Simulation summary

compound, symmetry, system, theory, remark, result
"aqueous conversion of [Zr(C3H7NO2)(OH)4(H2O)] (distorted octahedral, singlet, ligand bound by 1 carboxyl O, protonated at amine N) to [Zr(C3H6NO2)(OH)3(H2O)] (octahedral, singlet, ligand bound by 1 amine N and 1 carboxyl O)", -, "balanced by liquid water; ligand, in any protonation state: β-alaninate", r2SCAN-D4/SMD//B3LYP-D4 with no outer waters, not checked against measurements, standard Gibbs free energy change at 25 °C -0.1 kJ mol⁻¹
ZnTe, F-43m, "in tension along [100], other stresses relaxed", r²SCAN, -, volumetric strain at a tensile strain of 15% 5.7 %; volumetric strain at a tensile strain of 17.5% 6.9 %; volumetric strain at a tensile strain of 20% 8.2 %; volumetric strain at a tensile strain of 22.5% 9.7 %; volumetric strain at a tensile strain of 25% 11.2 %; volumetric strain at a tensile strain of 27.5% 12.7 %
amorphous Ga-Zn mixed oxide with a molar Ga-to-Zn ratio of 2:1, -, "Zn atom (bonded to 4 O at 1.88 to 2.03 Å), defect-free, quenched sample 6", LAK on r2SCAN geometries, such values missed their lab check; a learned potential made the glass, ⁶⁷Zn quadrupole coupling constant (C_Q) -23.4 MHz
amorphous In-Ga oxide (In:Ga = 1:5), -, "Ga atom (neighbours O at 1.94, 1.94, 1.97, 2.00 and 2.26 Å; H at 1.65 Å; nearest metal Ga at 2.89 Å; 1.65 Å from the defect) at interstitial H (charge -1; as H on metal; nearest metals Ga at 1.6 Å, Ga at 1.7 Å, Ga at 2.7 Å, Ga at 3.1 Å and Ga at 3.1 Å)", HSE06 on r2SCAN geometries, "such values missed their lab check; a learned potential made the glass; usually not the lowest form at this charge; the sign means little, as η is near 1", ⁷¹Ga quadrupole coupling constant (C_Q) 10.3 MHz; EFG asymmetry parameter η 0.90
amorphous SiO2 with 4.1 OH per nm², -, "etch step (*O)3Si(OH) + HF(g) + HF(g) → (*O)2SiF(OH) + *OH + HF(g) (HF breaking the Si-O back bond, with a second HF as the proton's relay), at a site where one Si atom starts bonded to O at 1.59, O at 1.61, O at 1.64, O at 1.65 Å, 1.45 nm² cell", rev-vdW-DF2//r2SCAN+rVV10, "not checked against measurements; one patch of a glass that a learned potential made; one site of one small amorphous model; the surface is metastable, as it has a lower form", co-adsorption energy of both molecules before reaction (negative if bound) -1.37 eV
amorphous W₂C with one added Mg atom, -, "relaxed from the largest voids, mean over sites", r²SCAN, "this method missed its lab check; a learned potential made the glass; an estimate, as the glass settled further at some sites; single hops understate the barrier to diffusion", "transition-state solution energy for the easiest hop, relative to bulk magnesium 3.87 eV"
chlorine-terminated silicon (100) in the 2×1 reconstruction (one Cl at each end of every dimer), -, "one impact of a neutral 50 eV Ar atom, incident at 30° from the normal, on a line that passes 1.19 Å from Cl 1.9 Å above the top and 1.03 Å from Si 1.2 Å below the top, slab at 0 K, depths below the host's highest atom, negative above it", r2SCAN molecular dynamics, "one trajectory, not a mean", nearest-neighbor distance d_NN of the projectile at 0.8 fs 3.67 angstrom; nearest-neighbor distance d_NN of the projectile at 5 fs 3.07 angstrom; nearest-neighbor distance d_NN of the projectile at 9.2 fs 2.48 angstrom; nearest-neighbor distance d_NN of the projectile at 13.5 fs 1.96 angstrom; nearest-neighbor distance d_NN of the projectile at 18 fs 1.64 angstrom; nearest-neighbor distance d_NN of the projectile at 19 fs 1.63 angstrom
Al(hfac) adsorbed on Al-terminated θ-CuAl2(001) precovered with 8.2 F per nm², -, "1.83 nm² cell, hfac: hexafluoroacetylacetonate", optB88-vdW//rev-vdW-DF2, the same calculation in rev-vdW-DF2 missed its lab check on clean surfaces; the surface itself rearranges; may include a further rebuilding of the surface, "ΔE_f (vs. Al(s), H₂O(g), CH₄(g), HF(g), H₂(g)) 6.69 eV; ΔE_ads relative to the clean surface (positive = weaker adsorption) 0.27 eV"
free-standing (110) slab of monoclinic (P21/c) Hf₀.₅Zr₀.₅O₂ with 8 cation layers, -, "Hf and Zr in alternate planes, with 1 HF taken up on each face per 38 Å² cell", r2SCAN+rVV10, the same calculation in HSE06 missed its lab check; sensitive to the arrangement of H; the k-mesh can miss a band edge, IE from the bulk valence band edge (higher-E_vac face) 7.74 eV; ionisation energy from the bulk band edge (face with the lower vacuum level) 7.66 eV
Ta2C, P-3m1, Zn on Ta's site, optB86b-vdW on r2SCAN geometries, not checked against measurements, solution energy of Zn relative to bulk Zn and bulk Ta 3.01 eV
rutile TiO2, P42/mnm, "Mo on Ti's site, charge -1, spin 3/2, about D2h symmetry, nucleus: Ti with 6 O at 1.92 to 2.00 Å, 3.56 Å from the atom with the most spin, mean of 4 alike", PBEsol on HSE06 geometries, not checked against measurements, quadrupole coupling constant eQV_zz/h for titanium-47 -9.05 MHz
NH₂ on fluorinated cubic bixbyite In₂O₃(111) with F_br at 3.4 nm⁻², -, "coverage 0.56 per nm², intact", HSE06-D3//r2SCAN+rVV10, not checked against measurements, adsorbate binding energy E_b (more negative = stronger binding) -1.06 eV
glassy Ga₂O₃, -, "O atom (bonded to 3 Ga; 2.66 Å from the defect) at an O vacancy with one H 2.1 Å away (charge -1; as H on metal; the missing O was bonded to 3 Ga; the metals nearest to the vacant site are Ga at 1.4 Å, Ga at 1.6 Å, Ga at 2.2 Å, Ga at 3.2 Å and Ga at 3.6 Å)", LAK on r2SCAN geometries, such values missed their lab check; a learned potential made the glass; metals trap two of the electrons, ¹⁷O quadrupolar coupling constant C_Q 4.92 MHz
zinc-blende GaP, F-43m, "Te on P's site next to a vacancy of Ga, charge +1, spin 3/2, about C3v symmetry, nucleus: Ga with 4 P at 2.35 to 2.37 Å, 2.36 Å from the atom with the most spin, mean of 3 alike", r2SCAN on HSE06 geometries, the ground state is unsure, Voronoi spin population of the atom 0.012 electrons
bare (110) surface of NiAl, -, "ordered monolayer of the carboxylic acid C12H25NO2 (R-COOH → RCOO* + ½ H2, R = 11-aminoundecyl), 3.46 molecules per nm², 2 per cell", optB88-vdW on rev-vdW-DF2 geometries, this kind of calculation missed its lab check; such changes were mostly too negative; noisy by about 0.05 eV, ΔWF upon coating -2.27 eV
"breaking of the Mo-O bond in a cluster model of MoO₃, MoO₂(OH)-OMoO₂OH, on reaction with HF₂⁻ in the aqueous phase", -, "no further explicit waters, etchant at 1 mol/L, a path on which the metal first binds the new group", ωB97M-V/SMD//B3LYP-D4, "this method missed its lab check; another path, with a much lower barrier, may be taken instead; the metal has fewer neighbors than in many solids, so may react far more easily than its film; the metal may hold too few waters; with so few waters the barrier may be far off; ωB97M-V's barriers on metals are below measured ones; forms with a further bridge, which can be much lower, were left out", "gas-phase electronic energy component of the Gibbs free energy of activation at 25 °C 2.0 kJ mol⁻¹; solvation contribution to the Gibbs free energy of activation (implicit solvent, 25 °C) 6.5 kJ mol⁻¹; zero-point vibrational energy (ZPVE) contribution to the Gibbs energy of activation at 25 °C 0.6 kJ mol⁻¹; thermal enthalpy contribution to the Gibbs free energy of activation at 25 °C -1.5 kJ mol⁻¹; ΔG‡ − ΔH‡ at 25 °C (entropic term, −TΔS‡) 3.7 kJ mol⁻¹"
tungsten diselenide (WSe₂), -, "primary knock-on selenium atom, 2H polytype, bonded to 3 W, 150-atom cell at 0 K, at r2SCAN+rVV10's lattice, kicked about 3° off [10-10], 65° from pointing at a bonded neighbour, on a line that passes 1.5 Å from the W atom 3.9 Å ahead", r2SCAN molecular dynamics, not checked against measurements; from the kinematics of one head-on collision with a free atom, kinematic threshold energy E_th of incident Xe ions for any lasting lattice damage 52.3 eV; minimum electron kinetic energy to reach the recoil threshold for any residual lattice damage 927 keV
"NO adsorbed on bare θ-TaN(0001), ending in Ta", -, "coverage 1.12 per nm², intact", rev-vdW-DF2, "the same calculation in r2SCAN+rVV10 missed its lab check; the surface is metastable, as it has a lower form; at best metastable, as a reacted form is lower in r2SCAN+rVV10", adsorbate binding energy E_b (more negative = stronger binding) -4.70 eV
amorphous In-Ga mixed oxide with a molar In-to-Ga ratio of 1:2, -, "O atom (bonded to 1 In and 2 Ga at 1.81 to 2.06 Å), defect-free, quenched sample 7", LAK on r2SCAN geometries, such values missed their lab check; a learned potential made the glass, ¹⁷O quadrupolar coupling constant C_Q 5.01 MHz
monoclinic zirconium dioxide, P2₁/c, "substitutional Tc impurity at the Zr site (Tc_Zr), net spin 1 μB at charge -2 and 2 μB at charge -3", DD-r2SCAN, the spin is unsure; a lower electronic state was found; one charge is never the lowest (negative U); such values missed their lab check, "reorganisation energy λ for q = -2, starting at the q = -3 equilibrium geometry 1.84 eV"
diffusion of the interstitial C along the (131) twin boundary in C54 TiSi2, -, with a the shortest axis and c the longest, r²SCAN, not checked against measurements, "migration energy along [101̄] 2.19 eV; migration activation energy in-plane, at right angles to [101̄] 2.33 eV; lowest-direction migration energy relative to bulk 1.22 eV; migration barrier in the easiest direction minus the bulk's, plus the segregation energy -0.07 eV"
N on O's site in amorphous In-Zn oxide (In:Zn = 1:2), -, -, DD-PBE0, "a learned potential made the glass; not checked against measurements, and a related check on crystals missed; a single hole may be bound too weakly", std. dev. over sites of the effective correlation energy U 0.61 eV
Cl loss from adsorbed CoCl₂ to give CoCl* and Cl* on the Co/Si termination of CoSi(100) in the presence of preadsorbed Si (13.7 atoms nm⁻²), -, 1.17 nm² cell, harmonic transition-state theory on optB88-vdW//rev-vdW-DF2, the same calculation in rev-vdW-DF2 missed its lab check on clean surfaces' barriers; the saddle has no imaginary mode on a rigid slab, base-10 logarithm of the reactive sticking coefficient at 300 °C 0.0
Hf_Si near the o-phase Hf₀.₅Zr₀.₅O₂(100)/amorphous SiO₂ heterointerface, -, "1.2 Å into the amorphous SiO2 from interface 2, at a site bonded to 4 O", TASK, one site in one model; its rebonding leaves an atom further out short of a bond; involves a charge at which the stack's own anions bond to each other; the same calculation in HSE06 missed its lab check, thermodynamic transition level (+2/0) with respect to the valence band maximum of orthorhombic Hf₀.₅Zr₀.₅O₂ 0.47 eV